Ni(111) with adsorbed CH3CH2NHCH3; r²SCAN+rVV10//rev-vdW-DF2 (remark: the same calculation in rev-vdW-DF2 missed its lab check); energy of adsorption (negative = exothermic) -1.34 eV; formation energy w.r.t. CH4(g) + NH3(g) + H2(g) 1.39 eV
amorphous In-Ga-Zn-O (In:Ga:Zn = 1:1:2), Ga atom (neighbours O at 1.81, 1.85, 1.88 and 1.94 Å; nearest metal Zn at 2.82 Å; 2.52 Å from the defect) at interstitial H (charge 0; as H on metal; nearest metals Zn at 1.8 Å, Zn at 1.8 Å, Ga at 2.5 Å, Zn at 2.9 Å and Zn at 3.0 Å); r²SCAN (remark: a learned potential made the glass; the structure isn't a minimum in HSE06; this form is never the stable one in HSE06); l = 0 component of the spin population in the atom's PAW augmentation sphere -0.002 electrons; p-orbital spin population in the atom's PAW sphere -0.004 electrons; atomic d spin population ρd within the PAW radius -0.001 electrons
InGaZnO4 (amorphous), O atom (bonded to 1 In and 2 Ga; 2.83 Å from the defect) at an O vacancy holding two H (charge 0; as two H on metals; the missing O was bonded to 2 In and 1 Ga; nearest metals In at 2.0 Å, Ga at 2.0 Å, In at 2.9 Å, Ga at 3.6 Å and Ga at 3.9 Å); HSE06 on r²SCAN geometries (remark: such values missed their lab check; a learned potential made the glass; includes a lasting rearrangement of the glass); electric quadrupole coupling constant C_Q of the O-17 nucleus 6.56 MHz
C vacancy near the interface of SiO2 on 4H-SiC(11-20), interface 2, 5.3 Å deep in SiC (4H polytype), site with Si coordination number 4; TASK (remark: one site in one model; the same calculation in HSE06 missed its lab check); thermodynamic transition level ε(+2/+1) relative to the 4H-SiC valence band maximum 1.29 eV; thermodynamic transition level ε(+1/0) relative to the 4H-SiC valence band maximum 1.32 eV; thermodynamic transition level ε(0/-2) relative to the 4H-SiC valence band maximum 2.48 eV
atomic F on the Si-terminated tetragonal WSi2(112) surface, 1.2 × 10¹⁴ F atoms/cm², lowest-energy position; RPBE on rescaled rev-vdW-DF2 geometries (remark: the same calculation in rev-vdW-DF2 missed its lab check on pure metals); adsorption energy (F taken from gaseous HF minus ½ H2, negative if exothermic) -1.65 eV
dissociation of adsorbed Al(CH3)I into Al(CH3)* and I* on Al-terminated θ-CuAl2(001); harmonic transition-state theory on rev-vdW-DF2 (remark: this method missed its lab check on barriers); log10 of the rate constant of the forward reaction in s⁻¹ at 200 °C 9.8; log10 of the rate constant of the forward reaction in s⁻¹ at 300 °C 10.4; log10 of the rate constant of the forward reaction in s⁻¹ at 400 °C 10.8; log10 of the site-normalized backward rate constant in s⁻¹ at unit coverages, 300 °C 11.3
beta-silicon nitride, antisite silicon on the nitrogen sublattice next to a vacant nitrogen site, 3-fold Si-coordinated N site (mean distance 1.73 Å) and 3-fold Si-coordinated N site (mean distance 1.74 Å), total magnetic moment 0 μB for q = 0 and 1 μB for q = -1, metastable configuration for q = -1; DD-r²SCAN (remark: one charge is never the lowest (negative U); such values missed their lab check); emission FWHM at 0 K for electron capture in charge state 0 0.52 eV; emission linewidth at 0 K for hole capture by the -1 charge state 0.53 eV
the reaction CH2NH* → CH2* + NH* on Cu(111); harmonic transition-state theory on r²SCAN+rVV10//rev-vdW-DF2 (remark: the same calculation in rev-vdW-DF2 missed its lab check on barriers); log10 of the rate constant of the forward reaction in s⁻¹ at 200 °C -1.0; log10 of the rate constant of the forward reaction in s⁻¹ at 300 °C 1.1; log10 of the rate constant of the forward reaction in s⁻¹ at 400 °C 2.7; log10 of the site-normalized backward rate constant in s⁻¹ at unit coverages, 300 °C 5.4; log10 of the reactive sticking probability at 300 °C -7.3
pristine freestanding hexagonal SiO2 bilayer with one Cl2 molecule on it, permeation TS; r²SCAN+rVV10; centre-of-mass distance to the sheet's mid-plane 1.10 angstrom; acute angle between the molecule's axis and the sheet's normal 0 degrees; molecular Bader charge -0.01 e; smallest separation between chlorine in the molecule and oxygen in the sheet 2.75 angstrom; smallest separation between chlorine in the molecule and silicon in the sheet 3.13 angstrom; Cl-Cl bond length in the molecule 1.977 Å
Ti(0001)-supported Ta5 cluster, lowest-energy 3D or upright configuration; GGA-PBEsol (remark: the program warned about an electronic state; the slab's magnetism may be an artefact); shortest intracluster Ta–Ta distance 2.48 angstrom; d_min to surface Ti 2.44 angstrom; Hirshfeld net spin population N↑ − N↓ of the cluster 0.0 μ_B; cluster/support interaction energy with the isolated cluster kept at its adsorbed geometry (positive for attraction) 17.50 eV
amorphous indium zinc oxide with an atomic In:Zn ratio of 1:5, Zn atom (bonded to 4 O at 1.98 to 2.13 Å), no defects, quench #1; r²SCAN (remark: such values missed their lab check; a learned potential made the glass); ⁶⁷Zn quadrupolar coupling constant C_Q 20.9 MHz; quadrupole asymmetry parameter η 0.82
clean (10-10) facet of Ru, reaction aniline → NHPh* + H* (by N-H scission), simulation cell cross-section 0.92 nm²; r²SCAN+rVV10 (remark: this method missed its lab check on barriers; r2SCAN+rVV10's magnetism here may be an artefact); reaction barrier from the adsorbed state 0.91 eV; ETS relative to the separated reactants -2.24 eV
bare α-Al2O3 (0001) substrate, F atom (bonded to C; one of 2 alike) of intact adsorbed CF3COOH, 0.73 nm⁻² coverage; HSE06 ΔSCF on r²SCAN+rVV10 geometries (remark: not checked against measurements; at best metastable, as a reacted form is lower; a bond of the surface opens); F 1s core-electron binding energy shift (ΔCEBE) relative to F bound to C in an isolated CF3COOH molecule -0.88 eV
half-Heusler NiZnSb; r²SCAN + Boltzmann transport (remark: this method missed its lab check); ρph(295 K) 7.69 μΩ-cm; ρph(373 K) 9.88 μΩ-cm; ρph(673 K) 18.2 μΩ-cm
GaN:Er (50 cat%), layered hexagonal structure with the layers fixed flat, fully relaxed Ga24Er24N48 supercell, one special quasi-random structure; r²SCAN+rVV10; mean Bader net atomic charge on gallium 1.60 e; mean Bader net atomic charge on erbium 1.92 e; mean Bader net atomic charge on nitrogen -1.76 e
reaction Ir(acac)3(g) + 9/2 Al(CH3)2Cl(g) → IrAl3(s) + 3/2 AlCl3(g) + 3 CH2CCHCCH(g) + 6 CO(g) + 27/2 H2(g) + 3 CH3(g), acac: acetylacetonate; optB88-vdW//rev-vdW-DF2 (remark: this method missed its lab check, putting depositions too far uphill); ΔE_elec of reaction 26.71 eV; ΔrG at 200 °C, pi = 1 bar for every gas 9.40 eV; ΔrG at 300 °C, pi = 1 bar for every gas 6.52 eV; ΔrG at 400 °C, pi = 1 bar for every gas 3.62 eV
carbon (C) (Fd-3m, no. 227), substitutional calcium, -2 charge state, 1 × 10²⁰ defects per cm³, excluding phonon scattering by free carriers; HSE06 (partly with r²SCAN force constants) + T-matrix and Boltzmann transport (remark: the same calculation in r2SCAN missed its lab check on dopants that give free carriers; from a small supercell, whose images affect the defect strongly); lattice thermal conductivity (T = 300 K, boundary mean free path Λb = 20 nm) 61.7 W/m·K; lattice thermal conductivity (T = 300 K, boundary mean free path Λb = 100 nm) 163 W/m·K; lattice thermal conductivity (T = 300 K, boundary mean free path Λb = 1000 nm) 313 W/m·K
freestanding (101)-oriented rutile TiO2 (P42/mnm) film 2 cation layers thick, clean surface; PBEsol on r²SCAN+rVV10 geometries (remark: not checked against measurements); surface energy (mean of both faces) 0.99 J m-2; size of the vacuum-level shift from one face to the other 0.00 eV
In2O3 (amorphous), O atom (bonded to 3 In; 3.18 Å from the defect) at an O vacancy (charge 0; the missing O was bonded to 4 In; nearest metals In at 1.6 Å, In at 1.8 Å, In at 2.4 Å, In at 2.5 Å and In at 3.7 Å); r²SCAN (remark: such values missed their lab check; a learned potential made the glass); electric quadrupole coupling constant C_Q of the O-17 nucleus 3.38 MHz; quadrupole asymmetry parameter η 0.43
NMe3 adsorbed on Si0.5Ge0.5(100)-(2×1), with one H on each dimer atom, intact molecule, surface coverage 0.82 nm^-2; r²SCAN+rVV10 (remark: one random arrangement of the alloy); net atoms-in-molecules (Bader) charge on the adsorbate 0.00 e; adsorption-induced vacuum level shift -0.24 eV
diamond cubic silicon, interstitial boron atom, charge -1, atom: B with 4 Si at 1.94 to 2.10 Å, part of the defect; HSE06 ΔSCF on r²SCAN geometries (remark: such values missed their lab check, which had only other elements; one k-point can split like atoms by about 0.3 eV); B 1s core-level binding energy shift relative to substitutional B on the Si site in charge state -1 -0.62 eV
amorphous indium zinc oxide with an atomic In:Zn ratio of 1:3, O atom (bonded to 2 In and 2 Zn; 3.15 Å from the defect) at interstitial H (charge -1; as H on metal; nearest metals Zn at 1.7 Å, Zn at 1.7 Å, In at 2.6 Å, Zn at 2.8 Å and Zn at 3.0 Å); HSE06 on r²SCAN geometries (remark: such values missed their lab check; a learned potential made the glass; usually not the lowest form at this charge; includes a lasting rearrangement of the glass); electric quadrupole coupling constant C_Q of the O-17 nucleus 1.51 MHz
gaseous IrHCl4; ωB97M-V//ωB97X-D3(BJ) (remark: the singlet is spin-contaminated, so the true gap may be twice this; strong spin-orbit coupling is left out); singlet–triplet gap (ES − ET) 21.1 kJ mol⁻¹
amorphous In-Ga-Zn-O (In:Ga:Zn = 1:2:1), Ga atom (bonded to 4 O; 3.19 Å from the defect) at interstitial H (charge -1; as H on metal; nearest metals In at 1.8 Å, Ga at 2.2 Å, Ga at 2.7 Å, Zn at 3.1 Å and In at 3.1 Å); r²SCAN (remark: not checked against measurements; a learned potential made the glass; usually not the lowest form at this charge; without the cell's charged background, about 0.2 eV higher per unit of positive charge; with the core hole its sign may differ); initial-state Ga 1s core-level binding energy shift relative to the Ga average in the defect-free film 0.16 eV; Ga 1s binding energy shift in the initial-state approximation, relative to the same atom without the defect 0.06 eV